Simulation summary

At the r2SCAN meta-GGA level, Al$_3$As$_3$In$_2$P$_2$ (R3m) shows a lowest zone-center optical phonon frequency (negative if imaginary) of 42.51 cm-1, a direction-averaged lattice contribution to the thermal conductivity at room temperature of 22.11 W/(m K), a κ$_L$ (⊥ c, 300 K) of 27.42 W/(m K) and a direction-averaged lattice contribution to the thermal conductivity at room temperature with every element isotopically pure of 22.15 W/(m K).
According to HSE06 hybrid DFT, Ba$_2$GeO$_6$Sn (P2$_1$) has an enthalpy of formation of -2.2 eV/atom.
According to PET-OMAD-S (machine-learned potential), CdZn3Se4 (R3m) (+2.4% biaxial strain in the (11-20) plane, other dimensions held) (remark: without LO-TO splitting) has a maximum zone-center phonon frequency (no LO-TO splitting) of 217 cm-1.
At the r2SCAN meta-GGA level, La2TiNbGe2 (P-4m2) (+2% biaxial strain in the (001) plane) shows a unit-cell edge length a of 4.187 Å, a cell parameter along the c axis of 8.229 Å, a D$_{calc}$ of 6.491 g/cm³, an average nearest-neighbor distance ⟨d$_{NN}$⟩ of 2.884 Å, a shortest bond length from Nb to its first coordination sphere of 2.761 Å and a longest Nb bond length in the first coordination shell of 2.961 Å.
According to HISS+SOC, Ga$_2$Zn$_3$ (P$\bar{3}$m1) has a mean atomic volume of 18 Å3/atom.
At the r2SCAN meta-GGA level, Al$_7$MgY$_2$ (P$\bar{4}$m2) shows a room-temperature resistivity of 39 uOhm cm.
According to HISS, ZrNi3Si2 (P6/mmm) has a N(E) within ~0.2 eV of E$_F$ of 0.205 states/eV per atom, a spin polarization around the Fermi energy of 13.22 % and a maximum local spin moment of 0.473 Bohr magnetons.
At the WC level, GaO$_4$V (Cmcm) shows a directionally averaged hole effective mass (harmonic mean) of 1.775 m_0.
At the DFT (PBEsol) level, Ag$_2$KRbTe$_2$ (P$\bar{3}$m1) shows a mean atomic volume of 32 Å3/atom.
At the BEEF-vdW level, Cl (P2$_1$/c) (pressure: 1.5 GPa) (remark: doubtful: it relaxed to a cell whose proportions differ from the given one's by over 8%) shows a lowest zone-center optical phonon frequency (negative if imaginary) of 61.87 cm-1.
At the PET-OMAD-S+D3(BJ) (machine-learned potential) level, BSeCl (Amm2) (+2% uniaxial strain along [010], other dimensions held) (remark: doubtful: it relaxed to a cell whose proportions differ from the given one's by over 8%; without LO-TO splitting) shows a maximum zone-center phonon frequency (no LO-TO splitting) of 990 cm-1.
According to HSE06 hybrid DFT, I$_6$Pb$_2$Sn (R$\bar{3}$m) has a computed minimum direct band gap of 2.644 eV.
At the r2SCAN meta-GGA level, AlGeP (R3m) shows an enthalpy of formation of -0.4 eV/atom.
According to SevenNet-l3i5+D3(BJ) (machine-learned potential), MgO$_4$Se (I$\bar{4}$) ((001) plane strained biaxially by -0.75%) has an energy relative to the unstrained structure of 0.058 meV per atom and an average in-plane normal stress (+ tensile, − compressive) of -0.067 GPa.
At the N12 level, Pb$_3$SSnTe$_3$ (Pmm2) shows a mean atomic volume of 32 Å3/atom.
According to r²SCAN+D3(BJ), B2S3 (Cmc21) (+0.5% uniaxial strain along [100]) has a static dielectric constant κ of 8.
At the DFT (PBEsol) level, In$_4$Rh$_3$ (Cmmm) (remark: without LO-TO splitting) shows a maximum zone-center phonon frequency (no LO-TO splitting) of 216 cm-1.
At the r2SCAN meta-GGA level, Pb2CdSe2Te (P3m1) shows a mean atomic volume of 29 Å3/atom.
At the SevenNet-l3i5 (machine-learned potential) level, IrKSe$_2$ (R3m) shows a lowest zone-center optical phonon frequency (negative if imaginary) of 84.27 cm-1.
At the HSE06 hybrid DFT level, Rb2NaInI3Cl (Pm) shows an average distance from I to its 6 nearest neighbors of 3.553 Å and an average distance from Cl to its 6 nearest neighbors of 3.341 Å.
According to DFT (PBEsol), KLuPo2 (P63/mmc) has a static dielectric constant κ of 16.
According to HISS, HfTiOS (R3m) has a N(E) within ~0.2 eV of E$_F$ of 0.339 states/eV per atom and an average electron speed at the Fermi level of 4.632 10⁵ m/s.
According to DFT (PBEsol), Al$_2$AsGaInP$_3$ (Cm) has a static dielectric constant κ of 12.
At the DFT (PBEsol) level, O$_6$SnTi$_2$ (P$\bar{3}$1m) shows a directionally averaged hole effective mass (harmonic mean) of 1.304 m_0, an arithmetic mean of the Voigt and Reuss shear moduli of 111.5 GPa, an E$_{VRH}$ of 284.2 GPa, a C11 of 383.3 GPa, a C12 of 150.4 GPa and a C13 of 144.0 GPa.